First-principles data

crystal & space group & theory & result \\
\hline
Sc$_{2}$GaC & R3m, no. 160 & r²SCAN & crystallographic density D$_{x}$ 4.159 g/cm^3; mean nearest-neighbour (NN) spacing 2.464 angstrom; a-axis length 3.291 angstrom; c 21.91 angstrom; average of the 3 shortest interatomic distances from the Sc site 2.269 angstrom \\
LaYPd$_{2}$ & Fm$\bar{3}$m, no. 225 & r²SCAN & crystallographic density D$_{x}$ 7.902 g/cm^3; mean nearest-neighbour (NN) spacing 3.110 angstrom; a-axis length 7.182 angstrom; average of the 8 shortest interatomic distances from the Pd site 3.110 angstrom \\
Hg2SSe & I-42d & r²SCAN & crystallographic density D$_{x}$ 7.666 g/cm^3; a-axis length 6.057 angstrom; average of the 4 shortest interatomic distances from the Hg site 2.623 angstrom \\
SnC7Si4 & P1 & r²SCAN & crystallographic density D$_{x}$ 3.401 g/cm^3; mean nearest-neighbour (NN) spacing 1.669 angstrom; a-axis length 5.254 angstrom; b-axis length 5.706 angstrom; c 6.100 angstrom; average of the 4 shortest interatomic distances from the C site 1.768 angstrom \\